Calculated properties

K2H5F7 in P21/c, no. 14 by DFT (r2SCAN) => average self-force constant of K 44 N/m, average self-force constant of H 169 N/m, average self-force constant of F 183 N/m
cristobalite-type BAsO4 in I-4 by DFT (r2SCAN) => average self-force constant of B 474 N/m, average self-force constant of As 820 N/m, average self-force constant of O 366 N/m
Co2BiBP2O10 in P21/m, no. 11 by r2SCAN+U => average self-force constant of Bi 215 N/m, average self-force constant of Co 163 N/m, average self-force constant of B 461 N/m, average self-force constant of P 1000 N/m, average self-force constant of O 344 N/m
hexagonal antiperovskite BiBa3N by r2SCAN+rVV10 => average self-force constant of Ba 64 N/m, average self-force constant of Bi 41 N/m, average self-force constant of N 80 N/m